First-principles data

| Formula | Symmetry | Case | Functional | Result |
|---|---|---|---|---|
| MgCoSi | P4/nmm | (001) surface | RPBE | DFT-RPBE adsorption energy E$_{ads}$ of H -0.11 eV; RPBE E$_{ad}$(CH$_3$) 0.79 eV; energy of adsorption of H minus that of CH$_3$ using the Hammer–Hansen–Nørskov revised PBE (RPBE) functional -0.89 eV |
| CrMn$_2$SnC(1 0 0) | P4/mmm, tetragonal | - | RPBE | DFT-RPBE adsorption energy E$_{ads}$ of H -0.24 eV; RPBE E$_{ad}$(CH$_3$) 1.07 eV; energy of adsorption of H minus that of CH$_3$ using the Hammer–Hansen–Nørskov revised PBE (RPBE) functional -1.31 eV |
| nickeline (nickel arsenide) | P6$_3$/mmc, hexagonal | (10-10)-oriented surface | RPBE | DFT-RPBE adsorption energy E$_{ads}$ of H 0.13 eV |
| NiCuZn(3 1 1) | Cmmm, orthorhombic | - | RPBE | DFT-RPBE adsorption energy E$_{ads}$ of H -0.42 eV |
| Pt$_5$SbP(0 0 1) | P4/mmm, tetragonal | - | RPBE | DFT-RPBE adsorption energy E$_{ads}$ of H -0.49 eV |
| CrFeP$_2$(1 0 1) | Pmn2$_1$, orthorhombic | - | RPBE | DFT-RPBE adsorption energy E$_{ads}$ of H -0.09 eV |
| TmRuSi(0 0 1) | P4/nmm, tetragonal | - | RPBE | DFT-RPBE adsorption energy E$_{ads}$ of H -0.18 eV |
| Ti$_3$As$_4$Se$_2$S$_4$(0001) | P-3m1, trigonal | - | RPBE | DFT-RPBE adsorption energy E$_{ads}$ of H 0.25 eV |
| RuRhP(0 0 1) | Pnma, orthorhombic | - | RPBE | DFT-RPBE adsorption energy E$_{ads}$ of H -0.58 eV; RPBE E$_{ad}$(OH) -0.21 eV; energy of adsorption of H minus that of OH using the Hammer–Hansen–Nørskov revised PBE (RPBE) functional -0.37 eV |
| L21 Au$_2$MnAl(1 1 1) | - | - | RPBE | DFT-RPBE adsorption energy E$_{ads}$ of H 0.18 eV |
| ThTcSi | Pnma | (101) surface | RPBE | DFT-RPBE adsorption energy E$_{ads}$ of H -0.64 eV; DFT-RPBE adsorption energy E$_{ads}$ of N -1.23 eV; RPBE adsorption energy difference E$_{ads}$(H) − E$_{ads}$(N) 0.59 eV |
| ZrTiAs(0 0 1) | I4/mmm, tetragonal | - | RPBE | DFT-RPBE adsorption energy E$_{ads}$ of H -0.37 eV |
| AuBe5-type UPt$_5$(1 1 1) | - | - | RPBE | DFT-RPBE adsorption energy E$_{ads}$ of H -0.67 eV; RPBE E$_{ad}$(CO) -1.86 eV; energy of adsorption of H minus that of CO using the Hammer–Hansen–Nørskov revised PBE (RPBE) functional 1.19 eV |
| NbGa2 | Cmcm | (010) surface | RPBE | DFT-RPBE adsorption energy E$_{ads}$ of H -0.12 eV; DFT-RPBE adsorption energy E$_{ads}$ of N -0.72 eV; RPBE adsorption energy difference E$_{ads}$(H) − E$_{ads}$(N) 0.60 eV |
| Mn$_4$Cu$_3$As$_4$(1 0 1) | I-42m, tetragonal | - | RPBE | DFT-RPBE adsorption energy E$_{ads}$ of H -0.18 eV; RPBE E$_{ad}$(CH$_3$) 1.10 eV; energy of adsorption of H minus that of CH$_3$ using the Hammer–Hansen–Nørskov revised PBE (RPBE) functional -1.29 eV |